Crystal & Space group & Case & Theory & Result \\
\hline
orthorhombic HfSn₂S₄ & Pnma & (101) surface plane & r2SCAN+rVV10 & specific surface energy 0.3 J/m2 \\
rhombohedral Na₃Ti₄O₈ & R-3m & - & r2SCAN & ΔHf -2.8 eV atom⁻¹ \\
HgThTeO6 & P212121 & - & PBEsol & ρ 8.27 g/cm^3; decomposition energy (negative if stable) 39 meV atom⁻¹ \\
orthorhombic GeSbS & Pnna & - & HSE06+D3 & calculated minimum direct energy gap 1.86 eV; ρ 4.66 g/cm^3; decomposition energy (negative if stable) 54 meV atom⁻¹ \\
orthorhombic FeSb(P₂O₇)₂ & Pna2₁ & - & r2SCAN+U & maximum on-site magnetic moment 4.10 μ_B; magnetization 0.00 T; lowest energy among non-FM spin configurations, referenced to FM -1 meV per magnetic atom \\
CuZnVO4 & R3 & temperature: 300 & r2SCAN+U & largest eigenvalue of κ_lat (r2SCAN+U, phonon BTE, T = 300 K) 1.26 W/(m K); average lattice thermal conductivity of the isotopically pure crystal at 300 K (BTE, r2SCAN+U) 1.02 W/(m K); four-phonon contribution to the total scattering rate of heat-carrying phonons at 300 K (BTE, r2SCAN+U) 21.2 %; Λ50 (r2SCAN+U phonon BTE, 300 K) 14.0 nm; κph,a (300 K, r2SCAN+U BTE) 0.90 W/(m K); r2SCAN+U phonon thermal conductivity in the b direction at 300 K from the Boltzmann transport equation 0.90 W/(m K) \\
Be3FeO4 & P-43m & - & HSE06, on the structure from r2SCAN+U & clamped-ion dielectric permittivity ε(∞) 3.46 \\
monoclinic Tm₉Cr₃Sb₄O₂₈ & P2 & temperature: 300 & Boltzmann equation in r2SCAN+U & mean relative phonon linewidth at 300 K (r2SCAN+U) 4.5 %; proportion of κ_lat due to intermode phonon tunnelling at 300 K (Boltzmann transport, r²SCAN+U) 44.50 % \\
orthorhombic TiVOs₆B₁₆ & Amm2 & - & r2SCAN & net magnetic moment μ 0.0 μB per atom \\
chalcopyrite MgSnSb₂ & - & - & HSE06 & calculated minimum direct energy gap 0.96 eV \\
tetragonal TiWO₅ & I4 & - & r2SCAN+U & static εr 30 \\
tetragonal Ac₂InGe₂ & P4/mbm & (210) surface plane & PBEsol & specific surface energy 0.8 J/m2 \\
monoclinic ThSn₂O₆ & C2/m & - & HSE06 & calculated minimum direct energy gap 4.65 eV; ρ 7.26 g/cm^3; decomposition energy (negative if stable) 68 meV atom⁻¹ \\
tetragonal TlIn₄ & I4/m & - & r2SCAN+rVV10 & ΔHf 0.0 eV atom⁻¹ \\
monoclinic SrThV₂O₈ & P2₁/c & temperature: 300 & Boltzmann equation in the hybrid HSE06 & average frequency-normalised phonon broadening at 300 K at the HSE06 level 2.2 %; coherence fraction κC/κL at 300 K (HSE06, BTE) 19.91 % \\
SnGeTe2 & R3m & - & strained cells' levels (r2SCAN, without spin-orbit coupling) & deformation potential E_def of the valence band 3.3 eV \\
orthorhombic RbCdAsTe₃ & Pmn2₁ & - & HSE06 & calculated energy gap 1.9 eV \\
cubic ZrNH & F-43m & - & r2SCAN, without spin-orbit coupling, over all directions & conduction-band effective mass 0.56 m₀ \\
Na2Li2Ca8BiSb3O4 & Pmmm & - & r2SCAN+rVV10 & calculated energy gap 0.8 eV \\
tetragonal RbHg₂GaO₄ & P4₂/n & - & r2SCANh & clamped-ion dielectric permittivity ε(∞) 2.93; lowest optical phonon frequency at Γ -21 cm⁻¹; ω_max(Γ) with LO–TO splitting 835 cm⁻¹ \\
orthorhombic ZrSnO₄ & Pca2₁ & - & r2SCAN & bulk modulus B0 179 GPa \\
Ta2O5 & Pmmn & - & HSE06 & net magnetic moment μ 0.0 μB per atom \\
tetragonal Mg₂InH & P4/nmm & - & r2SCAN & ρ 3.90 g/cm^3; decomposition energy (negative if stable) 57 meV atom⁻¹; cohesive energy per atom 2.16 eV atom⁻¹; electronic density of states at the Fermi level N(EF) 0.26 per eV per atom \\
monoclinic ZnGaGeN₃ & P2₁ & (101) surface plane & r2SCAN & specific surface energy 1.8 J/m2 \\